Calculated properties

aqueous-phase reaction between HF and Mo(O)$_{2}$(OH)(OMo(O)$_{2}$(OH)) producing Mo(O)$_{2}$F(OH) and Mo(O)$_{2}$(OH)$_{2}$, undissociated molecules at 1 mol/L in pure water, no explicit solvent by PBE0-D3(BJ)/SMD//B3LYP-D4 (remark: checked against only a few measurements; the continuum hydrates HF too weakly) → Gibbs free energy change for the reaction at 25 °C -8.4 kJ mol⁻¹
aqueous reaction with reactants HF and Ge(SiH$_{3}$)$_{2}$(OSiH$_{3}$)$_{2}$ and products GeF(SiH$_{3}$)(OSiH$_{3}$)$_{2}$ and SiH$_{4}$, undissociated molecules at 1 mol/L in pure water, no explicit solvent by LC-ωPBE-D3(BJ)/SMD//B3LYP-D4 (remark: checked against only a few measurements; the continuum hydrates HF too weakly) → Gibbs free energy change for the reaction at 25 °C -57.7 kJ mol⁻¹
aqueous reaction with reactants HF and GeF(OH)$_{2}$(SiH$_{3}$) and products GeF$_{2}$(OH)$_{2}$ and SiH$_{4}$, undissociated molecules at 1 mol/L in pure water, no explicit solvent by LC-ωPBE-D3(BJ)/SMD//B3LYP-D4 (remark: checked against only a few measurements; the continuum hydrates HF too weakly) → Gibbs free energy change for the reaction at 25 °C -30.2 kJ mol⁻¹
aqueous process yielding SiF(NH$_{2}$)$_{2}$(OC(O)(CH$_{3}$)) + SiH$_{3}$(NH$_{2}$) from CH$_{3}$COOH + SiF(NH$_{2}$)$_{2}$(NHSiH$_{3}$), undissociated molecules at 1 mol/L in pure water, no explicit solvent by ωB97M-V/SMD//B3LYP-D4 (remark: checked against only a few measurements) → Gibbs free energy change for the reaction at 25 °C -17.5 kJ mol⁻¹, electronic energy of reaction -16.6 kJ mol⁻¹